Calculated properties

Task: estimate the r²SCAN result for MoP [P-6m2, #187] (remark: not checked against measurements).
Answer: bulk ballistic conductance per unit area along [0001] at 300 K 0.734 ×10¹⁵ S/m²

Task: estimate the r2SCAN+rVV10//rev-vdW-DF2 result for CH2NC(CH3)NCH adsorbed on Al/Co-terminated CoAl(110) (remark: the same calculation in rev-vdW-DF2 missed its lab check; the slab's lower magnetic state isn't used).
Answer: formation energy relative to CH4(g), NH3(g) and H2(g) 4.46 eV

Q: What does r2SCAN+rVV10 give for HNMe2 adsorbed on amorphous HfO2 with 6.7 OH per nm² (associative (non-dissociative) adsorption at 0.84 nm⁻²) (remark: one small patch, and a learned potential made the glass)?
A: The E_def(surface) is 0.25 eV, the distortion energy of the adsorbate, E_dist,ads is 0.02 eV, the interaction energy of the deformed adsorbate and surface is -1.63 eV and the adsorption energy contribution from nonlocal vdW correlation is -0.38 eV.

Task: estimate the r²SCAN result for C at the Mo(110)/TiN(111) coincidence interface with Ti-terminated TiN (areal solute density 1/0.98 nm⁻², commensurate 14:13 surface cells, θ = 0.8°, ε(TiN) = 0.2%, -2.7%) (remark: this method missed its lab check; an idealized interface, with no sites tried inside the TiN).
Answer: Rice-Wang change in work of separation per solute atom, solute on the Mo fracture surface (negative if embrittling) 0.74 eV and change in the Griffith work of interfacial separation due to the solute (solute on the Mo fracture surface) 0.12 J/m²

Task: estimate the GGA-PBEsol result for wurtzite ZnO ((0001) film at -3% biaxial strain) (remark: not checked against measurements).
Answer: longitudinal acoustic velocity along c (open circuit) 6.98 km s⁻¹

Q: What does ωB97M-V//ωB97X-D3(BJ) give for gaseous RuI4⁻ (sextet, anion of: ruthenium tetraiodide) (remark: a ground state's spin is unsure)?
A: The electronic energy of the quartet relative to the sextet is 0.02 eV and the electronic energy of the S = 1/2 state with respect to the S = 5/2 state is 0.05 eV.

Q: What does r2SCAN ΔSCF give for an interstitial Cl atom (Cl_{i}) in Si (charge +1, atom: Si with 1 Cl at 2.14 Å and 3 Si at 2.31 to 2.37 Å, 2.1 Å from the defect) (remark: such values missed their lab check; one k-point can split like atoms by about 0.3 eV; the frozen core may make Si's shifts 10 to 20% too large)?
A: The Si 2p XPS chemical shift relative to the defect-free host is 1.04 eV, the initial-state term of ΔE_B(Si 2p) (defective minus perfect crystal) is 1.04 eV and the screening contribution to the Si 2p binding-energy shift with respect to the pristine crystal is 0.00 eV.

Q: What does ωB97M-V//ωB97X-D3(BJ) give for the gas-phase dissociative ionization e⁻ + Sn(OMe) → Sn⁺ + OCH3 + 2 e⁻ (remark: not checked against measurements)?
A: The 0 K thermochemical threshold energy is 10.12 eV.